Si/Ti-terminated TiSi(210) with one Ti atom 0.8 Å below the surface replaced by Nb, axes b < c < a
functional: rev-vdW-DF2
remark: this method missed its lab check on pure metals
Nb-for-Ti substitution energy vs. solid niobium and titanium: 0.21 eV
seg. energy (ref. like site at depth 5.1 Å, negative favors this site): -0.06 eV

one Nb atom filling a monovacancy 4.5 Å beneath the Pd(111) surface
functional: r²SCAN+rVV10 on rescaled rev-vdW-DF2 geometries
remark: the same calculation in rev-vdW-DF2 missed its lab check on pure metals
Nb-for-Pd substitution energy vs. solid niobium and palladium: -2.99 eV

substitutional Zn on the Ta site in amorphous Ta<sub>39</sub>Al<sub>14</sub>N<sub>47</sub>, mean over sites
functional: RPBE on r²SCAN geometries
remark: not checked against measurements; a learned potential made the glass
E<sub>sub</sub> with μ_Zn and μ_Ta set to the bulk elements: 1.77 eV

substitutional B on the Ti site in amorphous Ti<sub>35</sub>Al<sub>15</sub>N<sub>50</sub>, mean over sites
functional: PBEsol on r²SCAN geometries
remark: not checked against measurements; a learned potential made the glass
E<sub>sub</sub> with μ_B and μ_Ti set to the bulk elements: 2.57 eV

one Ge atom filling a monovacancy 2.2 Å beneath the Ti(0001) surface
functional: rev-vdW-DF2
remark: this method missed its lab check on pure metals; magnetic, but relaxed without spin
Ge-for-Ti substitution energy vs. solid germanium and titanium: -1.34 eV
seg. energy (ref. like site at depth 4.5 Å, negative favors this site): 0.29 eV

substitutional Sn on the W site in amorphous Ta<sub>40</sub>W<sub>35</sub>Si<sub>25</sub>, mean over sites
functional: PBEsol on r²SCAN geometries
remark: not checked against measurements; a learned potential made the glass; only 2 sites gave a value
E<sub>sub</sub> with μ_Sn and μ_W set to the bulk elements: 1.14 eV

substitutional Zr on the Ru site in amorphous Ru<sub>37</sub>Ta<sub>37</sub>N<sub>26</sub>, mean over sites
functional: r²SCAN
remark: not checked against measurements; a learned potential made the glass; only 2 sites gave a value
E<sub>sub</sub> with μ_Zr and μ_Ru set to the bulk elements: -0.31 eV

Ag in place of one Si atom 0.6 Å below the Si-terminated hexagonal MoSi2(10-11) surface
functional: RPBE on rescaled rev-vdW-DF2 geometries
remark: the same calculation in rev-vdW-DF2 missed its lab check on pure metals
Ag-for-Si substitution energy vs. solid silver and silicon: 0.81 eV
seg. energy (ref. like site at depth 4.5 Å, negative favors this site): -1.78 eV